Simulation summary

DFT-HSE06 predicts that a neutral Na vacancy (4-fold site) in Na2MgAlF7 (Imma) (44-atom cell) has a calculated widest gap near the Fermi level of 8.947 eV, a calculated gap between filled and empty levels of 0.000 eV, a net spin moment of the cell of 1 μB and a largest spin moment on one atom of 0.132 μB.